With EV93, we obtain for the (1 0 0) surface of Zr3GeO [Cmcm] (5.3 Å thick film) a work function Φ of 2.9 eV.

Calculations on the (1 0 0) surface of Sc5SiTe4 [I4/m] (9.1 Å thick film) with HSE06 yield a density of electronic states g(E) within roughly 0.2 eV on either side of the Fermi level of 0.447 states/eV per atom.

Calculations on the neutral S vacancy (VS) (next to 1 Mo and 2 Sn) in a sheet of SnWMoS6 (27-atom host supercell, chemical potentials taken from the elemental phases) with PBEsol (remark: doubtful) yield a formation energy E_f of 1.2 eV.

Calculations on the neutral Al vacancy (VAl) (next to 5 Al and 7 Ti) in Ti4NbAl5 [Cm] (30-atom host supercell, chemical potentials taken from the elemental phases) with PBEsol yield a formation energy E_f of 2.7 eV.

Calculations on neutral Fe on the Pt site (FePt) (next to 4 Fe, 4 Ni and 4 Pt) in FePt4Ni3 [P4mm] (supercell size: 32 atoms) with PBEsol yield a density of electronic states g(E) within roughly 0.4 eV on either side of the Fermi level of 1.206 states/eV per atom, a spin polarisation near the Fermi level of -33.82 %, a M_tot per cell of 27.05 Bohr magnetons and a maximum spin magnetic moment on a single atom of 2.998 Bohr magnetons.

Calculations on the neutral N vacancy (VN) (site 1 of 4) in ordered Sc0.125In0.875N [C2/m] (supercell size: 32 atoms) with r2SCAN yield an average nearest-neighbor outward relaxation at the defect site of 0.008 Å and a maximum displacement of a host atom from its unrelaxed position of 0.157 Å.

Calculations on the (0 1 0) surface of ordered ZnSe0.2Te0.8 [Cm] (8.5 Å thick film) with HSE06 yield a calculated electronic band gap of 2.8 eV.

Calculations on V2Sn3Se10 [C2/m] with rVV10 yield a volume of 25 A^3/atom.

Calculations on a neutral Y vacancy (13-fold site) in a sheet of Y2OBr2 (20-atom cell) with HSE06 yield a calculated widest band gap in the vicinity of the Fermi level of 2.144 eV and a calculated energy gap between occupied and unoccupied states of 0.000 eV.

With r²SCAN+SOC, we obtain for the (10-10) surface of Sc2HfZn6 [P6/mmm] (12.9 Å thick film) a work function Φ of 4.3 eV.

Calculations on a neutral Se vacancy (site 1 of 5) in In4Ga4S3Se5 [P3m1] (48-atom cell, from the pure elements) with N12 (remark: doubtful: it includes the strain energy of another functional's geometry) yield a formation energy E_f of 1.6 eV.

With MACE-MPA-0 (machine-learned potential), we obtain for the (1 1 0) surface of VNi2Al3 [P4/mmm] (5.9 Å thick film) a surface energy σ of 1.6 J/m².

With r2SCAN, we obtain for the (0 1 0) surface of La6P5S [C2/m] (12.6 Å thick film) a surface energy σ of 1.4 J/m².

Calculations on I substituting for Po (IPo) in ThOPo [P4/nmm] (site fraction 1/8) with HSE06 yield a calculated widest band gap in the vicinity of the Fermi level of 0.961 eV and a calculated energy gap between occupied and unoccupied states of 0.000 eV.

With r2SCAN, we obtain for the (110) surface of Ag5Cu2 [I4/mmm] (10.0 Å film) an avg. NN distance r_NN of 2.664 Å, a slab thickness between the outermost nuclei of 8.285 Å and a minimum distance between any two atoms of 2.390 Å.

With HSE06, we obtain for the (0 1 0) surface of Li3AlGa2O6 [Cm] (13.8 Å thick film) a VBM depth below vacuum of 6.9 eV.